Simulation summary

formula & case & functional & average P–N bond length over 2 bonds to the defect P [Å] & net integrated spin magnetization [Bohr magnetons] \\
\hline
Al1 N1 & phosphorus atom occupying an aluminum lattice site, charge state -2, Cs symmetry & r2SCAN & 1.844 & 0 \\